[ωB97M-V//ωB97X-D3(BJ)] gaseous TaFCl, name: chlorofluorotantalum (remark: a ground state's spin is unsure): Ta-centred 6s character of the orbital holding the additional electron in the structurally relaxed anion = 70 %, Ta-centred 5d character of the orbital holding the additional electron in the structurally relaxed anion = 26 %, excess-electron orbital weight outside the occupied free-atom shells (relaxed anion) = 4 %, root-mean-square radius of the excess electron's orbital at the optimized anion geometry = 2.2 Å